Within r2SCAN meta-GGA, orthorhombic Ba$_2$ZnGe (space group Amm2) is found to have a formation energy from the elements of -0.46 eV/atom.
YAg2GaSi (space group Cmcm) was studied in r2SCAN meta-GGA, where its V/N equals 18.9 Å3/atom.
Within r2SCAN meta-GGA, tetragonal Cs$_2$MoOBr$_5$ (space group I4mm) (-1.5% (001) biaxial strain) is found to have a lowest Γ-point phonon frequency excluding acoustic modes (imaginary reported as negative) of 14.04 cm^-1.
Within PBEsol+D3(BJ), hexagonal Na$_3$Sr$_3$AsSb$_2$ (space group P$\bar{6}$2m) is found to have a V/N of 28.1 Å3/atom.